{"compound": "a free-standing (110) film of 6 cation layers cut from rutile (P42/mnm) TiO2", "system": "2×1 cell, bare, doped with 1 Al for Ti and 1 F for O per 38 Å² cell, dopants in the outermost cation layer", "method": "r2SCAN+rVV10", "remark": "this method missed its lab check", "E(Al in the given layer) − E(Al at the film center) [eV per Al]": -0.151}
{"compound": "free-standing (111) slab of polar orthorhombic (Pca21) ZrO2 with 6 cation layers", "system": "polarization along c, 1×2 surface cell, positive and negative polar surfaces bearing 2 OH⁻ and 2 H⁺ respectively, Al-doped (2 on Zr sites, with 1 O vacancy, per 92 Å² cell), dopants in the surface cation layer on the positive side", "method": "r2SCAN on r2SCAN+rVV10 geometries", "remark": "the same calculation in r2SCAN+rVV10 missed its lab check; includes a lasting rearrangement of the host", "E(Al in the given layer) − E(Al at the film center) [eV per Al]": -1.322}